| Compound | System | Functional | Remark | CBM offset ΔE_CBM of GaSe referenced to the polar layer [eV] | GaSe CB edge vs. vacuum below the polar layer [eV] |
|---|---|---|---|---|---|
| monolayer of GaSe atop a polar In2Te3 monolayer isostructural with α-In2Se3 | 2×2 overlayer on a (√3×√3)R30° polar substrate strained to fit, tetrahedral side up, substrate P↑ (toward GaSe) | HSE06 on r2SCAN+rVV10 geometries | not checked against measurements | 0.379 | -4.373 |